First-principles data

Formula & Space group & System & experiment & Method & Remark & Electron affinity [eV] \\
\hline
SrCaGe & Pnma & (001) surface, 4.6 Å film & - & PBEsol+D3(BJ) & - & 0.53 \\
CsCl-type CsI & Pm-3m & (110) surface, 15.9 Å film & CsI (Pm-3m): electron affinity 0.1 eV & r2SCAN & - & 0.96 \\
ordered In$_{0.75}$Ga$_{0.25}$Se & Pm, #6 & 2D sheet, 1L nanosheet & - & HSE06 & doubtful & 3.97 \\
In2Si2O7 & C2/m & (110) surface, 15.6 Å film & - & HSE06@PBE & - & 4.53 \\
ordered In$_{0.5}$Ga$_{0.5}$S$_{0.5}$Se$_{0.5}$ & R3m, #160 & 2D sheet, 2-layer slab & - & HSE06@PBE & doubtful & 3.77 \\
MoTe$_{4}$Br & P-1, #2 & 2D sheet, 1L nanosheet & - & LDA & - & 4.32 \\
bismuth oxyselenide (Bi$_{2}$O$_{2}$Se) & I4/mmm, #139 & (101) facet, thickness t = 11.1 Å & - & r²SCAN+D4 & - & 3.00 \\
Na3As-type trilithium phosphide(11-20) surface & - & thickness t = 4.2 Å & - & r2SCAN & - & 2.11 \\
gallium(III) antimonide (GaSb) & - & thin film exposing the (110) face, thickness ~9 Å, As replacing the outermost Sb atoms & - & HSE06@PBE & - & 3.83 \\
α-diantimony tritelluride & - & 2D sheet, 1L nanosheet & - & r²SCAN+D3(BJ) & - & 4.13 \\
ordered Sn$_{0.25}$Ge$_{0.75}$S$_{0.375}$Se$_{0.625}$ & Pm, #6 & 2D sheet, 2-layer slab & - & PBE & doubtful: the reference from which the result counts may be unsound & 3.72 \\
Ge$_{2}$SbAuTe$_{5}$(11-20) surface & P3m1, #156 & thickness t = 6.5 Å & - & PBEsol & - & 4.41 \\
LaYSc2O6 & Cm & (010) surface, 3.5 Å film & - & HSE06 & - & 1.91 \\
tetradymite-type Bi$_{2}$Te$_{2}$Se & - & 2D sheet, 2-layer slab & - & r²SCAN+D3(BJ) & - & 4.54 \\
ordered Sn$_{1.5}$Ge$_{1.5}$H & - & 2D sheet, outermost H replaced by F & - & PBEsol & - & 6.64 \\
hexagonal diamond elemental silicon(11-20) surface & P6$_{3}$/mmc, #194 & H-capped slab of thickness 9.5 Å & - & LDA & - & 3.66 \\
t-hafnium(IV) oxide(100) surface & - & thickness t = 8.9 Å & HfO2 (phase not stated): electron affinity 2.7 eV & optB88-vdW & - & 2.25 \\
thortveitite-type Mg2As2O7 & C2/m & (110) surface, 5.1 Å film & - & r²SCAN+rVV10 & - & 3.98 \\
trisilicon tetranitride (Si$_{3}$N$_{4}$) & - & thin film exposing the (0001) face, thickness ~7 Å, As replacing the outermost N atoms & - & HSE06@PBE & - & 3.91 \\
ZnSnBr$_{6}$ & R3, #146 & 2D sheet, 3-layer slab & - & LDA & doubtful & 5.55 \\
YScInN$_{3}$(110) surface & I4mm, #107 & thickness t = 4.7 Å & - & PBE & - & 3.05 \\
aluminium nitride (AlN) & F-43m, #216 & (110) facet, thickness t = 9.3 Å & AlN (wurtzite, P63mc): electron affinity 1.9 eV (298 K) & HSE06@PBE & - & 2.71 \\
3R-WS2 & R3m & sheet, 1 layer & - & revTPSS & - & 3.90 \\
In2CS & R3m & (11-20) surface, 7.6 Å film & - & LDA & - & 4.62 \\